DFT results

## As1 Se2 Sn1 Y4 (space group P2/m, no. 10)
r2SCAN+rVV10 results
shear modulus: 47.5 GPa
Young's modulus: 117 GPa
Poisson ratio: 0.23
density: 5.74 g/cm³
hydrostatic bulk modulus: 73.7 GPa
universal anisotropy index: 0.79

## Ga3 Ir4 Mg1 (space group P4/mmm, no. 123)
DFT (r2SCAN) results
unscreened plasma energy of free electrons: 5.60 eV
least unscreened plasma energy over polarisations: 5.40 eV
lowest plasmon: 19.96 eV
sunlight absorbed by an opaque piece: 46 %
daylight through a 10 nm film: 29 %
width of hyperbolic range: 0.00 eV

## Ag2ZnAl2 (space group C2/c)
DFT (r2SCAN) results
field gradient Vzz (Ag): 3.23 ×10²¹ V/m²
field gradient's asymmetry (Ag): 0.40
field gradient Vzz (Zn): 2.33 ×10²¹ V/m²
field gradient's asymmetry (Zn): 0.78
quadrupole coupling size (Zn): 6.87 MHz
highest NQR line (Zn): 1.88 MHz

## Cl2 Cs2 I4 Mo1 (space group P-1, no. 2)
r2SCAN+U+rVV10 results
magnetisation: 0.068 T

## As5 Sb1 Sc6 (space group C2/m, no. 12)
DFT (r2SCAN) results
interband ε2 (3 eV): 13
interband ε2 (5 eV): 7.6

## B4 Ti1 W3 (space group Pmm2, no. 25)
DFT (r2SCAN) results
interband ε2 (0.5 eV): 66
interband ε2 (0.75 eV): 44
interband ε2 (1 eV): 42
interband ε2 (1.25 eV): 31
interband ε2 (1.5 eV): 28
interband ε2 (2 eV): 18

## Au1 Ge4 Pt3 Sr2 (space group P-4m2, no. 115)
DFT (r2SCAN) results
states at Fermi level with spin-orbit coupling: 0.40 per eV per atom

## O12 S3 V2 (space group C2/c, no. 15)
r2SCAN+U results
field gradient Vzz (V): -8.75 ×10²¹ V/m²
field gradient's asymmetry (V): 0.51
quadrupole coupling size (V): 11.0 MHz
highest NQR line (V): 2.29 MHz

## C1 O8 Rb3 V1 (space group Cm, no. 8)
DFT (r2SCAN) results
electron mass (along b): 12 m_e
electron mass (at 13° from c): 12 m_e
electron mass (at 13° from the normal to the bc plane): 19 m_e

## Ca7Mg3 (space group C2/m)
DFT (r2SCAN) results
mean Bader basin volume (Ca): 21.6 Å³
mean Bader basin volume (Mg): 65.9 Å³

## Ba3CeV2O9 (space group C2)
r2SCAN+U results
energy of formation: -3.08 eV/atom

## Cu2 Ir3 (space group R-3m, no. 166), Mössbauer hyperfine parameters of 193Ir
DFT (r2SCAN) results
mean isomer shift against Ir metal: 0.25 mm/s

## SrZnTeO5 (space group C2/c)
r2SCAN shifted to the HSE06 gap results
refractive index at long wavelengths: 1.85
electronic permittivity: 3.41
refractive index at 589 nm: 1.88
birefringence at long wavelengths: 0.042
birefringence at 589 nm: 0.043
Abbe number: 33

## Ce1 Co2 Ge2 (space group I4/mmm, no. 139)
DFT (r2SCAN) results
states at the Fermi level per eV per atom of its element (Ce 5d): 0.56
states at the Fermi level per eV per atom of its element (Ce 4f): 1.26
states at the Fermi level per eV per atom of its element (Co 3d): 0.66
states at the Fermi level per eV per atom of its element (Ge 4s): 0.034
states at the Fermi level per eV per atom of its element (Ge 4p): 0.24

## Cu4 Ni2 Zr3 (space group P-62m, no. 189)
DFT (r2SCAN) results
mean Bader charge (Zr): 1.57 e
mean Bader charge (Ni): -1.24 e
mean Bader charge (Cu): -0.56 e

## Al2 La6 Se14 Si1 (space group P3, no. 143)
r2SCAN+rVV10 results
energy above hull: 0.0 meV/atom
cohesive energy: 5.14 eV/atom
density: 5.56 g/cm³

## Ga3 Rh1 Sc1 (space group Pm-3m, no. 221)
DFT (r2SCAN) results
wavelength (dip in reflectance): 470 nm
reflectance (dip in reflectance): 46 %

## Nb1 V1 W6 (space group P4/mmm, no. 123)
DFT (r2SCAN) results
nearest neighbours (V–W): 2.72 Å
nearest neighbours (W–W): 2.72 Å
nearest neighbours (Nb–W): 2.75 Å

## Tb5Au2Bi (space group I4/mcm)
DFT (r2SCAN) results
mean Bader charge (Tb): 1.30 e
mean Bader charge (Au): -2.25 e
mean Bader charge (Bi): -1.92 e

## Co2 Ir1 Sc5 (space group I4/mcm, no. 140)
DFT (r2SCAN) results
nearest neighbours (Co–Co): 2.15 Å
nearest neighbours (Sc–Co): 2.64 Å
nearest neighbours (Sc–Ir): 2.82 Å

## Ni5Zn (space group Cmmm)
r2SCAN + spin-orbit coupling results
magnetic anisotropy constant: 0.15 MJ/m³
magnetic anisotropy energy: 0.013 meV per magnetic atom
magnetic anisotropy field: 0.78 T
magnetic hardness parameter: 0.88
bound on the energy product: 50 kJ/m³
spin magnetisation: 0.50 T

## Hf2 In1 Rh2 (space group P4/mbm, no. 127)
DFT (r2SCAN) results
reflectance (450 nm): 46 %
reflectance (550 nm): 48 %
reflectance (633 nm): 47 %
reflectance (650 nm): 48 %

## K3 Pa1 S8 Sc3 (space group R-3m, no. 166)
r2SCAN+rVV10 results
site moments (Pa): 0.85 μB

## Ge1 Se2 Sr1 (space group C2/c, no. 15)
r2SCAN+rVV10 results
electron mass (at 7° from a): 0.25 m_e
electron mass (along b): 0.28 m_e
electron mass (at 7° from the normal to the ab plane): 3.0 m_e